First-principles data

crystal & symmetry & functional & result \\
\hline
Pd2SeS & P21/c & r²SCAN+rVV10 & density 7.28 g/cm³; energy above competing phases 3 meV/atom; cohesive energy 4.09 eV/atom \\
La$_{2}$PdSiO$_{6}$ & Pnma & r²SCAN+rVV10 & density 6.22 g/cm³; energy above competing phases 84 meV/atom; cohesive energy 6.45 eV/atom \\
CaFeRuO$_{4}$ & P2$_{1}$/c & r²SCAN+U & density 5.71 g/cm³; energy above competing phases 57 meV/atom \\
Ti$_{2}$TaVN$_{6}$ & Pmn2$_{1}$ & DFT (r2SCAN) & density 7.46 g/cm³; energy above competing phases 272 meV/atom; cohesive energy 6.21 eV/atom; states at Fermi level 0.09 per eV per atom \\
Mn$_{2}$Rh$_{2}$S$_{5}$ & C2/c & r²SCAN+rVV10 & density 5.35 g/cm³; energy above competing phases 98 meV/atom; cohesive energy 4.52 eV/atom; states at Fermi level 0.15 per eV per atom \\
Co$_{2}$BPSe$_{6}$ & P$\bar{1}$ & r²SCAN+rVV10 & density 5.60 g/cm³; energy above competing phases 58 meV/atom; cohesive energy 3.86 eV/atom \\
VTlH & P21/m & DFT (r2SCAN) & density 9.25 g/cm³; energy above competing phases 46 meV/atom; cohesive energy 3.17 eV/atom; states at Fermi level 0.27 per eV per atom \\
ScSn2O3F & Cm & DFT (r2SCAN) & density 4.82 g/cm³; energy above competing phases 130 meV/atom; cohesive energy 5.27 eV/atom \\
ZrSnS4 & P63/mmc & r²SCAN+rVV10 & density 4.12 g/cm³; energy above competing phases 160 meV/atom; cohesive energy 4.62 eV/atom \\
Hf$_{2}$CdB$_{3}$ & P$\bar{3}$m1 & DFT (r2SCAN) & density 10.89 g/cm³; energy above competing phases 4 meV/atom; cohesive energy 6.21 eV/atom; states at Fermi level 0.15 per eV per atom \\
Ca$_{2}$Gd$_{2}$O$_{5}$ & P$\bar{3}$ & DFT (r2SCAN) & density 5.84 g/cm³; energy above competing phases 85 meV/atom; cohesive energy 6.35 eV/atom \\
TiGeSb2S6 & P6322 & optB86b-vdW & density 3.87 g/cm³; energy above competing phases 154 meV/atom \\
Sr$_{3}$Y$_{2}$P$_{4}$ & I4/mmm & DFT (r2SCAN) & density 3.84 g/cm³; energy above competing phases 212 meV/atom; cohesive energy 4.34 eV/atom; states at Fermi level 0.40 per eV per atom \\
LiCoBr2Cl & P-1 & r²SCAN+U & density 3.93 g/cm³ \\
Hf$_{2}$Sb & I4/mmm & DFT (r2SCAN) & density 12.13 g/cm³; energy above competing phases 24 meV/atom; cohesive energy 5.63 eV/atom; states at Fermi level 0.59 per eV per atom \\
Ge$_{3}$SiTe$_{5}$ & P31m & r²SCAN+rVV10 & density 5.71 g/cm³; energy above competing phases -2 meV/atom; cohesive energy 3.36 eV/atom; states at Fermi level 0.21 per eV per atom \\